First-principles data

[mBEEF] IrO2 (P4_2/mnm, No. 136): density of states N(E) averaged over approximately EF ± 0.2 eV = 0.480 states/eV per atom
[TASK] ZrTiAu (I4mm, No. 107), constrained to the ZrTiPd lattice: density of states N(E) averaged over approximately EF ± 0.2 eV = 0.439 states/eV per atom, mean magnitude of the group velocity on the Fermi surface = 4.041 10⁵ m/s
[HISS] Co4CuAgAl2 (Cmmm, No. 65): density of states N(E) averaged over approximately EF ± 0.2 eV = 0.207 states/eV per atom, spin polarization around the Fermi energy = 23.99 %, maximum atom-resolved spin moment = 1.907 Bohr magnetons
[vdW-DF2] Sc4Te3 (R-3m): density of states N(E) averaged over approximately EF ± 0.2 eV = 1.011 states/eV per atom
[hybrid DFT (HSE06)] B19 MoPt, -0.5% strain applied along the [001] axis: density of states N(E) averaged over approximately EF ± 0.2 eV = 0.407 states/eV per atom, mean magnitude of the group velocity on the Fermi surface = 5.676 10⁵ m/s, total energy per atom referenced to zero strain = 0.547 meV per atom, σ_uniaxial (tensile > 0) = -2.332 GPa
[TM] Sr2FeO2F2 (I4/mmm, No. 139), -3.6% strain along [110], no Poisson relaxation: density of states N(E) averaged over approximately EF ± 0.2 eV = 0.292 states/eV per atom, spin polarization around the Fermi energy = -76.13 %, maximum atom-resolved spin moment = 2.972 Bohr magnetons
[DFT (LDA)] HfRhPdCu (Pmmm): density of states N(E) averaged over approximately EF ± 0.2 eV = 0.199 states/eV per atom, mean magnitude of the group velocity on the Fermi surface = 3.678 10⁵ m/s
[DFT (LDA)] C54 TiGe2 (Fddd), +2% biaxial strain in the (100) plane: density of states N(E) averaged over approximately EF ± 0.2 eV = 0.383 states/eV per atom, total energy per atom referenced to zero strain = 11.52 meV per atom, mean in-plane normal stress in the tension-positive convention = 5.741 GPa
[HISS+SOC] LaNiZnGe2 (I-4m2, No. 119), constrained to the LaPdZnGe2 lattice: density of states N(E) averaged over approximately EF ± 0.2 eV = 0.210 states/eV per atom
[hybrid DFT (HSE06)] SnSi4Ge2C (Pm, No. 6): density of states N(E) averaged over approximately EF ± 0.2 eV = 0.066 states/eV per atom
[LDA+SOC] VMo2SiC4 (P3m1, No. 156): density of states N(E) averaged over approximately EF ± 0.2 eV = 0.428 states/eV per atom
[DFT (LDA)] Sc3Ni2Zn (P4/mmm, No. 123): density of states N(E) averaged over approximately EF ± 0.2 eV = 0.663 states/eV per atom